DFT results

At the r2SCAN+rVV10 level, the etch step (*Ge)(*Si)(*SiF)SiF + F(g) → Si-F-Si, with the radical bridging the two atoms whose bond has parted (F• breaking the Si-Si dimer bond; Ge in place of one of the site's Si neighbours) on Si(100) 2×1 with both atoms of every dimer bearing one F (1.18 nm² surface cell) (remark: its electronic state is in doubt) shows a zero-point energy correction to the reaction energy, from separated reactants to product of 0.07 eV.
At the r2SCAN+rVV10 level, the reaction CH2CH(CH3)2* → H* + CH2C(CH3)2(g) (β-hydride elimination; the group's β H atom goes to a surface Ge atom that is two bonds from its site) at the two atoms of one dimer (Ge-CH2CH(CH3)2 and Ge-H) on otherwise clean Si(001)-2×1, with its top layer of Ge (2.36 nm² cell) (remark: a state with two lone dangling bonds may have a lower, spin-polarized form) shows a ZPE correction to the reaction energy, to the separated products of -0.13 eV.